At the r2SCAN meta-GGA level, NaTc2As2 (I4/mmm) shows a formation energy of -0.26 eV/atom. At the r2SCAN meta-GGA level, Al3SbSe4 (C2/m) shows an electronic permittivity by r2SCAN of 5.83. At the r2SCAN meta-GGA level, Zr2AlB3 (P-3m1) shows a volume of 12.7 Å³/atom. At the DFT (PBE) level, La2MgO2Se2 (P42/nmc) shows a volume of 22.1 Å³/atom. At the r²SCAN+rVV10 level, CsCl-type TlI shows a theoretical band gap of 1.88 eV. In the lab, TlI (Cmcm) shows a band gap of 2.8 eV. According to DFT (PBE), Ti6GaSn (P-3m1) has a formation energy of -0.30 eV/atom. According to r²SCAN+rVV10, Te6ICl2 (Cm) has a volume of 34.3 Å³/atom. At the r2SCAN meta-GGA level, Fe9Si3O16 (C2) shows a formation energy of -1.94 eV/atom. At the r²SCAN+rVV10 level, RbAlF4 (P4/mbm) shows a density of 3.89 g/cm³, an energy above competing phases of -28 meV/atom and a cohesive energy of 5.05 eV/atom. At the r2SCAN meta-GGA level, Ag2AuIn6 (I4/mmm) shows a formation energy of -0.14 eV/atom. At the DFT (PBE) level, Ti2SnB2 (P-6m2) shows a volume of 12.9 Å³/atom. According to GW (G0W0 from r²SCAN), SnGeSe2 (P21/m) has a theoretical band gap of 1.37 eV. At the r²SCAN+U level, LiMnMo2O8 (C2/m) shows a largest atomic moment of 3.36 μB, a magnetisation of 0.00 T and a lead of parallel spins over the best other order of -2 meV per magnetic atom. At the r2SCAN meta-GGA level, CaAu5Si (P4/mmm) shows a formation energy of -0.30 eV/atom. At the DFT (PBE) level, CsCr5Te2Se6 (C2/m) shows a largest atomic moment of 2.80 μB, a magnetisation of 0.00 T and a lead of parallel spins over the best other order of -6 meV per magnetic atom. According to r²SCAN+U, Li3Co2Fe2O8 (C2/m) has a largest atomic moment of 4.00 μB and a magnetisation of 0.77 T. At the r²SCAN+U level, NiNb2O6 (P42/mnm) shows a density of 5.55 g/cm³. According to r2SCAN meta-GGA, ThMn12-type ZrFe12 (I4/mmm) has a density of 7.61 g/cm³, an energy above competing phases of 51 meV/atom, a cohesive energy of 4.75 eV/atom and a states at Fermi level of 0.54 per eV per atom. According to r2SCAN meta-GGA, Fe3Ir4Al (Im-3m) has a formation energy of -0.42 eV/atom. At the r²SCAN+rVV10 level, Ni4SiSe (I4/mmm) shows a volume of 12.7 Å³/atom. According to r2SCAN meta-GGA, NbOF3 (Cmcm) has a formation energy of -3.26 eV/atom. At the r2SCAN meta-GGA level, Mn3Fe2Se6 (Pmm2) shows a formation energy of -0.64 eV/atom. According to r2SCAN meta-GGA, CsNaH2 (Cmcm) has a bulk modulus of 13 GPa. At the r2SCAN meta-GGA level, Sr2ZrGeO6 (R32) shows a volume of 12.5 Å³/atom. At the r²SCAN+rVV10 level, (NH4)2S4 (I-42d) shows a density of 1.47 g/cm³, an energy above competing phases of 7 meV/atom and a cohesive energy of 3.19 eV/atom. According to r2SCAN meta-GGA, SrAlBO4 (P63) has a net magnetic moment of 0.00 μB/atom. At the r²SCAN+U level, Fe3TiO6 (P1) shows a largest atomic moment of 3.95 μB and a lead of parallel spins over the best other order of -91.4 meV per magnetic atom. At the r²SCAN+rVV10 level, LiOH·3H2O (P1) shows a density of 1.50 g/cm³ and a cohesive energy of 3.64 eV/atom. According to r2SCAN meta-GGA, Lu2MgTiO6 (P21/c) has a net magnetic moment of 0.00 μB/atom. At the GW (G0W0 from r²SCAN) level, Li2ZrS3 (C2/c) (start: r²SCAN) shows a theoretical band gap of 2.39 eV. According to derived from the RPA on formation and cohesion (on PBEsol's orbitals), YVB4 (Pbam) has a heat of formation per weight by the RPA of 2.409 kJ/g. According to DFT (PBEsol), LaSmAl (Pnma) has an energy to lift an f electron into the empty bands, in the Hubbard-I limit of 5.4 eV.